Simulation summary

[PBEsol] Mg2HfIr2Ag (P4/mmm): resistivity of a square wire of width 8 nm at 300 K, including spin-orbit coupling = 12.1 μΩ cm